{"compound": "zinc-blende InP", "space_group": "F-43m", "system": "Li on In's site, net spin 1 μB at charge -1 and 0 μB at charge -2", "method": "DFT-HSE06", "mass-weighted displacement ΔQ between the charge states (-1/-2) [amu^½ Å]": 3.06, "largest displacement of an atom between the charge states (-1/-2) [Å]": 0.24}
{"compound": "alpha-Al2O3", "space_group": "R-3c", "system": "Os on Al's site, net spin 2 μB at charge +1 and 1 μB at charge 0", "method": "DFT-r2SCAN", "mass-weighted displacement ΔQ between the charge states (+1/0) [amu^½ Å]": 0.96, "largest displacement of an atom between the charge states (+1/0) [Å]": 0.09}
{"compound": "zinc-blende Si0.5Ge0.5", "system": "Re_Si center, ordered alloy, total magnetic moment 2 μB for q = +1 and 1 μB for q = 0", "method": "DFT-HSE06", "mass-weighted displacement ΔQ between the charge states (+1/0) [amu^½ Å]": 0.83, "largest displacement of an atom between the charge states (+1/0) [Å]": 0.04}
{"compound": "4H-silicon carbide", "space_group": "P6_3mc", "system": "Ti_i center, spin-polarized, total moment 0 μB at charge state +4 and 1 μB at charge state +3", "method": "DD-r²SCAN", "remark": "an unsure charge correction", "mass-weighted displacement ΔQ between the charge states (+4/+3) [amu^½ Å]": 1.16, "largest displacement of an atom between the charge states (+4/+3) [Å]": 0.12}
{"compound": "m-zirconium oxide", "system": "S_O center, 3-fold Zr-coordinated O site, mean distance 2.09 Å, total magnetic moment 0 μB for q = +4 and 1 μB for q = +3", "method": "DFT-r2SCAN", "remark": "it has rearranged away from the named sites; one charge is never the lowest (negative U)", "mass-weighted displacement ΔQ between the charge states (+4/+3) [amu^½ Å]": 4.97, "largest displacement of an atom between the charge states (+4/+3) [Å]": 0.62}
{"compound": "near-interface hydrogen interstitial in HfO2/SiO2/strained Si0.75Ge0.25(001) (lattice-matched in plane to Si)", "system": "0.4 Å from interface 4 on the Si0.75Ge0.25 side, bottom Si0.75Ge0.25(001) surface in contact with SiO2, bound to 2 Si in the +1 charge state and 1 Si in the -1 state", "method": "DFT-HSE06", "remark": "one site in one model; this method missed its lab check; includes rebonding", "mass-weighted displacement ΔQ between the charge states (+1/-1) [amu^½ Å]": 7.2}
{"compound": "wurtzite GaN", "space_group": "P63mc", "system": "Mn on Ga's site, net spin 3 μB at charge +1 and 4 μB at charge 0", "method": "DFT-r2SCAN", "mass-weighted displacement ΔQ between the charge states (+1/0) [amu^½ Å]": 1.30, "largest displacement of an atom between the charge states (+1/0) [Å]": 0.13}
{"compound": "m-HfO2", "system": "Tc on Hf's site, net spin 1 μB at charge -4 and 0 μB at charge -5", "method": "DFT-HSE06", "remark": "one charge is never the lowest (negative U)", "mass-weighted displacement ΔQ between the charge states (-4/-5) [amu^½ Å]": 2.40, "largest displacement of an atom between the charge states (-4/-5) [Å]": 0.13}
{"compound": "beta-silicon nitride", "space_group": "P6_3/m", "system": "Os_Si center, net spin moment: 1 μB for charge -1, 0 μB for charge -2, metastable defect configuration for charge -2", "method": "DFT-r2SCAN", "remark": "one charge is never the lowest (negative U); a lower electronic state was found", "mass-weighted displacement ΔQ between the charge states (-1/-2) [amu^½ Å]": 2.57, "largest displacement of an atom between the charge states (-1/-2) [Å]": 0.15}
{"compound": "nitrogen dangling bond with two N–Si back bonds near the interface between SiO2 and Si3N4", "system": "distance from interface 2 into the amorphous Si3N4: 6.0 Å", "method": "DFT-HSE06", "remark": "one site in one model; the glass itself may hold the carrier; this method missed its lab check; includes rebonding", "mass-weighted displacement ΔQ between the charge states (+1/0) [amu^½ Å]": 6.1}
{"compound": "diamond cubic silicon", "space_group": "Fd-3m", "system": "V_Si–N_Si complex, spin-polarized, total moment 0 μB at charge state +1 and 1 μB at charge state 0", "method": "HISS", "mass-weighted displacement ΔQ between the charge states (+1/0) [amu^½ Å]": 3.93, "largest displacement of an atom between the charge states (+1/0) [Å]": 0.39}
{"compound": "wurtzite aluminum nitride", "system": "Sn_Al center, spin-polarized, total moment 1 μB at charge state 0 and 0 μB at charge state -1", "method": "DD-r²SCAN", "remark": "one charge is never the lowest (negative U)", "mass-weighted displacement ΔQ between the charge states (0/-1) [amu^½ Å]": 3.75, "largest displacement of an atom between the charge states (0/-1) [Å]": 0.64}
{"compound": "hydrogen at an interstitial site near the junction of monoclinic-phase HfO2(001) and amorphous SiO2", "system": "site in a-SiO2 at 1.5 Å from interface no. 1, bound to 1 O in the +1 state and to 1 Si in the -1 state", "method": "DFT-HSE06", "remark": "one site in one model; this method missed its lab check; includes rebonding", "mass-weighted displacement ΔQ between the charge states (+1/-1) [amu^½ Å]": 15.3}
{"compound": "IGZO", "space_group": "P2/m", "system": "V_O–Sn_In complex, cation-ordered model, In site with 6 nearest-neighbour O averaging 2.19 Å, O site with 1 Ga and 3 In nearest neighbours averaging 2.15 Å, net spin moment 0 μB for charge +3 and 1 μB for charge +2, metastable structure for charge +2", "method": "DFT-HSE06", "remark": "one charge is never the lowest (negative U); the pair isn't bound at some charges", "mass-weighted displacement ΔQ between the charge states (+3/+2) [amu^½ Å]": 7.40, "largest displacement of an atom between the charge states (+3/+2) [Å]": 0.63}
{"compound": "low quartz (silicon dioxide)", "system": "V_O–B_Si complex, spin-polarized, total moment 1 μB at charge state 0 and 0 μB at charge state -1", "method": "DD-r²SCAN", "remark": "the pair isn't bound at some charges", "mass-weighted displacement ΔQ between the charge states (0/-1) [amu^½ Å]": 7.75, "largest displacement of an atom between the charge states (0/-1) [Å]": 0.94}
{"compound": "V_O near the SiO2/Si(110) interface", "system": "site in the amorphous SiO2 film, 5.5 Å off interface 2, CN = 2 (Si)", "method": "DFT-HSE06", "remark": "one site in one model; one charge is only metastable; this method missed its lab check; includes rebonding", "mass-weighted displacement ΔQ between the charge states (+1/0) [amu^½ Å]": 13.5}
{"compound": "beta-gallia", "space_group": "C2/m", "system": "N_O center, O site type: 3 × Ga at mean 1.91 Å, spin polarization 1 μB at q = +2 and 0 μB at q = +1, metastable minimum used for q = +1", "method": "DFT-r2SCAN", "mass-weighted displacement ΔQ between the charge states (+2/+1) [amu^½ Å]": 4.25, "largest displacement of an atom between the charge states (+2/+1) [Å]": 0.42}
{"compound": "interstitial-type H defect near the boundary of non-crystalline HfO2 on non-crystalline In3GaZn2O8", "system": "site in a-In3GaZn2O8 at 7.0 Å from interface no. 2, bound to 1 O in the +1 state and to 2 In in the -1 state", "method": "DFT-HSE06", "remark": "one site in one model; one charge is only metastable; the glass itself may hold the carrier; its depth differs with its charge; this method missed its lab check; includes rebonding", "mass-weighted displacement ΔQ between the charge states (+1/-1) [amu^½ Å]": 13.4}
{"compound": "vacant O site near the boundary between non-crystalline HfO2 and non-crystalline InGaZn4O7", "system": "4.0 Å from interface 2 in a-InGaZn4O7, coordinated by 1 Ga and 2 Zn", "method": "DFT-HSE06", "remark": "one site in one model; one charge is only metastable; the glass itself may hold the carrier; includes a wider rearrangement of the stack; not converged with the cell's size; a lower structure may be missing; this method missed its lab check; includes rebonding", "mass-weighted displacement ΔQ between the charge states (+2/0) [amu^½ Å]": 32.9}
{"compound": "regular Si-Si bond near the SiO2/Si0.75Ge0.25(001) interface with Si0.75Ge0.25 strained to Si", "system": "Si0.75Ge0.25 side of interface 1, d = 1.6 Å, NN = 1 O + 3 Si", "method": "DFT-HSE06", "remark": "one site in one model; one charge is only metastable; this method missed its lab check; includes rebonding", "mass-weighted displacement ΔQ between the charge states (+2/+1) [amu^½ Å]": 6.4}
{"compound": "vacant O site near the boundary between non-crystalline Al2O3 and non-crystalline InGaZnO4", "system": "site in the amorphous Al2O3 film, 1.4 Å off interface 2, CN = 3 (Al)", "method": "DFT-HSE06", "remark": "one site in one model; one charge is only metastable; a nearby site is lower; a lower state of another sort isn't counted; not converged with the cell's size; a lower structure may be missing; this method missed its lab check; includes rebonding", "mass-weighted displacement ΔQ between the charge states (+2/0) [amu^½ Å]": 16.2}
{"compound": "diamond-cubic germanium", "system": "Zn_i center, spin-polarized, total moment 1 μB at charge state +1 and 0 μB at charge state 0", "method": "DD-r²SCAN", "mass-weighted displacement ΔQ between the charge states (+1/0) [amu^½ Å]": 0.48, "largest displacement of an atom between the charge states (+1/0) [Å]": 0.01}
{"compound": "V_O near an interface of HfO2/SiO2/Si(110)", "system": "1.6 Å into the amorphous SiO2 from interface 2, the first interface of SiO2 with HfO2, at a site bonded to 2 Si", "method": "DFT-HSE06", "remark": "one site in one model; one charge is only metastable; not converged with the cell's size; this method missed its lab check; includes rebonding", "mass-weighted displacement ΔQ between the charge states (+1/0) [amu^½ Å]": 13.5}